Formula, System, Functional, Remark, Result
InGaZnO4 (amorphous), "O atom (bonded to 2 Ga and 1 Zn; 3.91 Å from the defect) at an O vacancy (charge +2; the missing O was bonded to 1 Ga and 3 Zn; nearest metals Zn at 2.1 Å, Zn at 2.6 Å, Zn at 2.7 Å, Ga at 2.9 Å and In at 3.5 Å)", HSE06 on r2SCAN geometries, such values missed their lab check; a learned potential made the glass, quadrupole coupling C_Q of ¹⁷O 3.82 MHz
amorphous InGaZnO_x (In/Ga/Zn molar ratio 5/1/6), "O atom (bonded to 1 In, 1 Ga and 2 Zn; 3.86 Å from the defect) at an O vacancy (charge +2; the missing O was bonded to 2 In and 2 Zn; nearest metals In at 2.2 Å, Zn at 2.2 Å, Zn at 2.2 Å, In at 2.3 Å and Zn at 3.6 Å)", LAK on r2SCAN geometries, such values missed their lab check; a learned potential made the glass; includes a lasting rearrangement of the glass, quadrupole coupling C_Q of ¹⁷O 2.94 MHz
amorphous InGaZnO_x (In/Ga/Zn molar ratio 1/1/2), "O atom (bonded to 1 In and 3 Zn; 3.43 Å from the defect) at an O vacancy (charge +2; the missing O was bonded to 2 In and 1 Ga; nearest metals In at 2.2 Å, Ga at 2.5 Å, In at 2.5 Å, Zn at 3.4 Å and In at 3.9 Å)", HSE06 on r2SCAN geometries, such values missed their lab check; a learned potential made the glass; includes a lasting rearrangement of the glass, quadrupole coupling C_Q of ¹⁷O -2.99 MHz
amorphous InGaZnO_x (In/Ga/Zn molar ratio 2/2/1), "O atom (of a hydroxyl; neighbours Ga at 1.92 Å (which has 5 O), In at 2.29 Å (6 O), In at 2.43 Å (5 O); H at 1.004 Å; 1.0 Å from the defect) at interstitial H (charge -1; as a hydroxyl; nearest metals Ga at 2.4 Å, Zn at 2.6 Å, Zn at 2.6 Å, In at 2.8 Å and Ga at 2.9 Å)", HSE06 on r2SCAN geometries, "such values missed their lab check; a learned potential made the glass; it may ionize in a larger cell; metals trap two of the electrons, and in HSE06 such forms are almost never as stable as charge +1; the sign means little, as η is near 1", quadrupole coupling C_Q of ¹⁷O -4.05 MHz; field-gradient asymmetry η 0.97
amorphous InGaZnO_x (In/Ga/Zn molar ratio 1/3/2), "O atom (bonded to 3 Ga and 1 Zn at 1.85 to 2.34 Å), defect-free, melt-quenched sample 1", r2SCAN with semicore states, such values missed their lab check; a learned potential made the glass, quadrupole coupling C_Q of ¹⁷O -3.89 MHz
amorphous InGaZnO_x (In/Ga/Zn molar ratio 2/1/2), "O atom (bonded to 4 In; 3.62 Å from the defect) at an O vacancy (charge +2; the missing O was bonded to 2 In, 1 Ga and 1 Zn; nearest metals Zn at 2.0 Å, Ga at 2.4 Å, In at 2.4 Å, In at 2.4 Å and Zn at 3.2 Å)", r²SCAN, such values missed their lab check; a learned potential made the glass; includes a lasting rearrangement of the glass, quadrupole coupling C_Q of ¹⁷O -0.68 MHz; field-gradient asymmetry η 0.27
amorphous InGaZnO_x (In/Ga/Zn molar ratio 1/2/1), "O atom (bonded to 2 In, 1 Ga and 1 Zn; 3.84 Å from the defect) at interstitial H (charge -1; as H on metal; nearest metals Zn at 1.6 Å, Ga at 1.8 Å, In at 3.1 Å, Ga at 3.2 Å and Ga at 3.2 Å)", r²SCAN, such values missed their lab check; a learned potential made the glass; usually not the lowest form at this charge, quadrupole coupling C_Q of ¹⁷O 3.40 MHz; field-gradient asymmetry η 0.56
amorphous In-Ga-Zn oxide (In:Ga:Zn = 1:3:6), "O atom (bonded to 1 In, 1 Ga and 1 Zn; 3.53 Å from the defect) at an O vacancy holding one H (charge +1; as H on metal; the missing O was bonded to 1 In, 1 Ga and 1 Zn; nearest metals Ga at 2.0 Å, Zn at 2.3 Å, In at 2.7 Å, Zn at 3.3 Å and Zn at 3.5 Å)", r²SCAN, such values missed their lab check; a learned potential made the glass; includes a lasting rearrangement of the glass, quadrupole coupling C_Q of ¹⁷O 5.19 MHz; field-gradient asymmetry η 0.43